First-principles data

According to HSE06, DyAgSe₂ in I4₁md has a mean mass of the heavier carrier in HSE06 of 0.41 mₑ and a contrast between the electrons' and the holes' directions in HSE06 of 18.3.
According to HSE06, CsSm5Te8 in C2/m has a mean mass of the heavier carrier in HSE06 of 0.64 mₑ.